Simulation summary

At the PET-OMat-S+D3(BJ) (machine-learned potential) level, C2As2F12N2Te4 (space group P21/c) (at 1 GPa) shows a volume of 17.4 Å³/atom.
At the SevenNet-0 (machine-learned potential) level, Pb6CdSnSe8 (space group #10) shows a bulk modulus of 43 GPa.
According to r2SCAN, Sr2ZrNbO6 (space group #225) has an energy of formation of -3.30 eV/atom.
At the optB88-vdW level, palladium monotelluride (space group #186) (remark: doubtful) shows a mean Fermi velocity of 4.893 10⁵ m/s.
According to r2SCAN, LaZn2GaAl (space group #44) (at 4 GPa) has a lattice constant a of 4.179 Å, a lattice constant b of 4.192 Å, a lattice constant c of 10.70 Å, a density of 6.493 g/cm³, a mean distance to the nearest neighbour of 2.627 Å and a shortest distance from Ga to its first shell of neighbours of 2.453 Å.
According to PBEsol, Mg6MnAs2 (space group #189) (+1.5% uniaxial strain along [0001], other dimensions held) has a calculated band gap of 0.00 eV.
According to MACE-MPA-0+D3(BJ) (machine-learned potential), MgHgZnTe3 (space group #44) (+5.4% shear strain between [010] and [001]) has an energy relative to the unstrained cell of 6.188 meV/atom and a shear stress of 1.134 GPa.
At the HSE06 level, MgZnIn2 (space group #166) (remark: doubtful: the k-mesh, or the interpolation on it, may be too coarse) shows a density of states within about 0.2 eV of the Fermi level of 0.318 states/eV per atom and a mean Fermi velocity of 11.55 10⁵ m/s.
At the HSE06+D3(BJ) level, SbS3 (space group #63) shows a volume of 20.5 Å³/atom.
At the r2SCAN level, Ti3HfCN3 (space group #123) (+3% uniaxial strain along [110]) shows a mean transverse strain of -0.661 %.
At the LDA level, C17H10N5O8S4 (space group #2) shows a calculated band gap of 0.77 eV.
According to HSE06, UCu2 (space group #63) (remark: doubtful) has an energy of formation of -0.01 eV/atom.